| formula | space group | case | functional | theoretical band-gap energy [eV] |
|---|---|---|---|---|
| CaAs4 | #14 | - | HSEsol | 1.04 |
| Cd3ZnS3Te | #156 | at 2 GPa | r²SCAN0 | 1.59 |
| MgC2 | P42/mnm | - | LDA | 2.45 |
| In4BPSb4 | #160 | - | LDA | 0.00 |
| BaPdO3 | #194 | - | HSE06 | 3.16 |
| In2TeS | P4/mmm | - | HSE06 | 0.00 |
| Au2SnS2Se | Cmc21 | - | HSE06 | 2.13 |
| NaAuTe2 | #12 | +2% biaxial strain in the (001) plane, other dimensions held | HSE06 | 0.00 |
| Cu2HgGeSeS2Te | #8 | - | HSE06 | 0.77 |
| Li6PO5I | #216 | - | r2SCAN | 6.20 |
| Cd2Hg2S3Te | #47 | - | HSE06 | 0.00 |
| MnRu2As | P4/mmm | spins up-up-down | rVV10 | 0.00 |
| MnHgF2 | #12 | +3% biaxial strain in the (001) plane, other dimensions held | HSE06 | 1.12 |
| Cs2HfBr5I | I4mm | - | vdW-DF-C09 | 2.70 |
| Ba2Pt2Pd2As3 | I-4m2 | on the lattice of Ba2Pt2Pd2P3 | HSE12s | 0.00 |
| La3Cu3Bi4 | I-43d | - | HSE06 | 0.54 |
| Y2Pt2In | #127 | - | PBEsol+D3(BJ)+SOC | 0.00 |
| PbCd4Se5 | #44 | -3% uniaxial strain along [001] | HSE12 | 2.17 |
| In4SiO8 | C2/m | at 12 GPa | HSE06 | 3.10 |
| CaPdNi | #74 | - | r2SCAN | 0.00 |
| Ir3RuCu2 | P4mm | on the lattice of Ir3NiCu2 | PBEsol | 0.00 |
| PdN2F14 | #87 | +1.5% biaxial strain in the (001) plane | HSE06+D3 | 4.75 |
| TaMo6 | R-3m | - | HSE06 | 0.00 |
| ruthenium tetroxide | #15 | +1% biaxial strain in the (001) plane | LDA | 2.63 |
| Fe5Ni6Si | #12 | - | HSE12s | 0.00 |
| Pd2AgCu2In | #156 | - | r2SCAN | 0.00 |
| KCaSbCl6 | P312 | - | B3PW91 | 4.86 |
| Ti2Rh2Co2ZnAl | #74 | - | PBEsol | 0.00 |
| SnPt4S10 | #12 | at 6 GPa | mBJ | 0.47 |
| Ba3Ge2Si2 | Immm | - | LDA | 0.00 |
| PbGe2SSe2 | #44 | - | r²SCANh | 0.86 |
| Hf4WS4Se6 | #156 | - | vdW-DF3-opt1 | 0.00 |